First-principles data

crystal & symmetry & system & theory & remark & result \\
\hline
ZnInGaO$_{4}$ (indium gallium zinc oxide) & R3m & Be on the Zn site (BeZn), ordered model, q = 0, orientational average & r²SCAN + T-matrix and Boltzmann transport & this method missed its lab check; the real, disordered material conducts heat much less well & lattice thermal conductivity (LTC) with 1 × 10^17 defects/cm^3 at room temperature 24.8 W/(m K); κ$_{ph}$ (T = 300 K, n$_{def}$ = 1 × 10¹⁸ cm⁻³) 24.7 W/(m K); phononic thermal conductivity at room temperature with 1 × 10¹⁹ defects per cubic centimetre 24.4 W/(m K); lattice thermal conductivity at room temperature for a defect concentration of 1 × 10²⁰ cm⁻³ 22.3 W/(m K); κ$_{L}$ at room temperature with 1 × 10²¹ defects/cm³ 15.1 W/(m K) \\
3C-silicon carbide & F-43m & Ag on the Si site (AgSi), uncharged, 3 unpaired e⁻ & r²SCAN + T-matrix and Boltzmann transport & this method missed its lab check; leaves out scattering by the defect's spin or reorientation; may not be converged in the phonon mesh; rough, as it's largely extrapolated to long waves & κ$_{L}$ at room temperature with 1 × 10²¹ defects/cm³ 67.4 W/(m K) \\
C & Fd-3m & Mn on C's site, charge +1, 2 unpaired electrons, no free-carrier scattering & HSE06 (partly with r²SCAN force constants) + T-matrix and Boltzmann transport & the same calculation in r2SCAN missed its lab check on dopants that give free carriers; leaves out scattering by the defect's spin or reorientation; rough, as it's largely extrapolated to long waves; from a small supercell, whose images affect the defect strongly & κ$_{L}$ at room temperature with 1 × 10²¹ defects/cm³ 188 W/(m K) \\
wurtzite AlN & P63mc & Pb on Al's site, charge -1, no free-carrier scattering, 1e20 defects/cm³, averaged over directions & HSE06 (partly with r²SCAN force constants) + T-matrix and Boltzmann transport & the same calculation in r2SCAN missed its lab check on dopants that give free carriers; the defect's scattering is probably a little low & κ$_{L}$ (300 K, defect IFC perturbation only) 138 W/(m K) \\
α-Al2O3 & R-3c & Mn on Al's site, charge -1, 5 unpaired electrons, no free-carrier scattering, 1e20 defects/cm³ & PBEsol (partly with r²SCAN force constants) + T-matrix and Boltzmann transport & the same calculation in r2SCAN missed its lab check on dopants that give free carriers; the defect's scattering is probably a little low; leaves out scattering by the defect's spin or reorientation & κ$_{lat}$ perpendicular to c at room temperature 29.7 W/(m K); lattice thermal conductivity along the c axis at room temperature 29.7 W/(m K) \\
diamond cubic silicon & - & interstitial Ar (Ar$_{i}$), neutral charge state & HSE06 (partly with r²SCAN force constants) + T-matrix and Boltzmann transport & the same calculation in r2SCAN missed its lab check & lattice thermal conductivity (LTC) with 1 × 10^17 defects/cm^3 at room temperature 174 W/(m K); κ$_{ph}$ (T = 300 K, n$_{def}$ = 1 × 10¹⁸ cm⁻³) 171 W/(m K); phononic thermal conductivity at room temperature with 1 × 10¹⁹ defects per cubic centimetre 152 W/(m K); lattice thermal conductivity at room temperature for a defect concentration of 1 × 10²⁰ cm⁻³ 93.3 W/(m K); κ$_{L}$ at room temperature with 1 × 10²¹ defects/cm³ 38.9 W/(m K) \\